First-principles data

(Ga, V) co-doped monoclinic HfO2 (P21/c) with 9.38% Ga and 9.38% V on the cation sites, zero pressure, one Hf26Ga3V3O64 SQS by r2SCAN+rVV10 => Bader charge of Ga (average) 2.01 e, Bader charge of Hf (average) 2.72 e, Bader charge of V (average) 2.36 e, Bader charge of O (average) -1.31 e